| Crystal | Space group | System | Method | Result | experimental value |
|---|---|---|---|---|---|
| Co2PdSn4 | R-3m, No. 166 | - | HSE06 hybrid DFT | lowest optical phonon at the zone centre (negative if imaginary) 92.34 cm⁻¹ | - |
| NbNi | P21/m, No. 11 | - | r2SCAN meta-GGA | density of states within about 0.2 eV of the Fermi level 1.037 states/eV per atom; mean Fermi velocity 3.177 10⁵ m/s; shear modulus (Hill average) 68.89 GPa; Young's modulus (Hill average) 185.7 GPa; Poisson's ratio (Hill average) 0.348; longitudinal speed of sound in a polycrystal 5.749 km/s | NbNi (amorphous): Young's modulus = 130 GPa |
| Rb2AuCl | R-3m | - | DFT-LDA | mean electron effective mass 0.41 electron masses | - |
| TiTaCr4 | F-43m, No. 216 | +2% biaxial strain in the (110) plane, other dimensions held | GGA-PBEsol | lowest optical phonon at the zone centre (negative if imaginary) 163.6 cm⁻¹ | - |